Compound, Symmetry, Case, Theory, Result, expt.
rock-salt LiBr, -, -, PBEsol, cell parameter a 5.410 Å; density 3.643 g/cm^3; mean nearest-neighbor separation 2.705 Å; d_min(Li–first shell) 2.705 Å; longest Li–neighbour distance in the first coordination sphere 2.705 Å, "a = 5.49 Å (NaCl structure, x-ray diffraction), density = 3.46 g/cm³ (cubic, 298 K)"
SrPbZr2O6, I-42m, (001) in-plane biaxial strain of +1.5%, PBEsol, cell parameter a 5.839 Å; c lattice constant 8.275 Å; density 6.747 g/cm^3; mean nearest-neighbor separation 2.198 Å; d_min(Sr–first shell) 2.608 Å; longest Sr–neighbour distance in the first coordination sphere 2.920 Å, -
Sc3InAl2N6, C2, uniaxially strained by -2% along [001], r2SCAN, cell parameter a 5.383 Å; lattice constant b 9.335 Å; c lattice constant 5.298 Å; density 5.109 g/cm^3; mean nearest-neighbor separation 2.112 Å; d_min(Al–first shell) 2.041 Å, -
Ba2TiPbO6, Fm-3m, -, PBE, cell parameter a 8.368 Å; density 7.093 g/cm^3; mean nearest-neighbor separation 2.203 Å, -
Pt2Si, P63/mmc, -, PBE, cell parameter a 4.082 Å; c lattice constant 6.311 Å; density 15.25 g/cm^3; mean nearest-neighbor separation 2.516 Å, Pt2Si (I4/mmm): density = 16.268 g/cm³ (X-ray)
Si2SbAsTe5, P3m1, "ordering with P3m1 symmetry, 40% of pairs unlike", rev-vdW-DF2, cell parameter a 4.136 Å; c lattice constant 16.88 Å; density 5.915 g/cm^3; mean nearest-neighbor separation 2.885 Å, -
PbSnO2, R3m, +3% biaxial strain in the (0001) plane, PBE, cell parameter a 3.911 Å; c lattice constant 17.61 Å; density 7.642 g/cm^3; mean nearest-neighbor separation 2.234 Å; d_min(Pb–first shell) 2.461 Å; longest Pb–neighbour distance in the first coordination sphere 2.461 Å, -
Ni6GaAl, P4/mmm, (001) in-plane biaxial strain of +1.5%, PBEsol, cell parameter a 3.576 Å; c lattice constant 6.913 Å; density 8.432 g/cm^3; mean nearest-neighbor separation 2.486 Å; d_min(Ga–first shell) 2.488 Å; longest Ga–neighbour distance in the first coordination sphere 2.529 Å, -